First-principles data

We ran r²SCAN on an In atom (bonded to 6 O; 3.94 Å from the defect) at an O vacancy holding one H (charge +1; as H on metal; the missing O was bonded to 2 In and 2 Zn; nearest metals Zn at 1.9 Å, In at 2.0 Å, In at 2.4 Å, Zn at 2.5 Å and Zn at 3.8 Å) in amorphous InGaZnO4 (remark: such values missed their lab check, which had only other elements; a learned potential made the glass) and found that its QCC C_Q for In-115 is -106 MHz and its ηQ is 0.68.